First-principles data

harmonic transition-state theory on RPBE//rev-vdW-DF2 gives the reaction Ir(CH2CHCH2)(CO)3* → Ir(CH2CCH2)(CO)3* + H* on Ir(211) precovered with 7.7 NH per nm² (1.82 nm² cell) (remark: an adsorbed state may be short-lived; it may split as it lands; the barrier may be far too high, as the path may not begin at the reactant's lowest pose; may be too fast, as any rise to the separated fragments isn't counted) a log10 of the forward rate constant in s⁻¹ (200 °C) of 9.9, a log10 of the forward rate constant in s⁻¹ (300 °C) of 10.4 and a log10 of the forward rate constant in s⁻¹ (400 °C) of 10.9.